Computed values

clean Ge(100)-p(2×2) with buckled dimers, band of the antisymmetric deformation of CH3 bonded to N (4 modes per cell) at the reacting site after the step SiMe3(NMe2) → SiMe3* + NMe2*, cell area 1.3 nm² / PBEsol (remark: the product may have lower forms) / ω_harm (intensity-weighted mean): 1401 cm-1